First-principles data

compound; case; functional; remark; result
MgCu2-type Al2Sc; -; r²SCAN; not checked against measurements; "electron-phonon coupling constant λ 0.251; transport electron-phonon coupling constant λ_tr 0.265; logarithmic average phonon energy ω_log 26.4 meV"
5-atom rhodium cluster supported on β-Si3N4(10-10) bearing 4.5 NH2 and 4.5 NH per square nanometre; most favorable adsorption geometry found, cluster unreacted with the surface; PBEsol; "the same calculation in r2SCAN+rVV10 missed its lab check; may include a change of the surface itself; an atom lies within the surface"; "energy per atom relative to the bulk metal 2.37 eV; binding energy per atom against free atoms (positive if bound) 4.31 eV; energy to split into adsorbed clusters of 3 and 2 atoms 3.66 eV"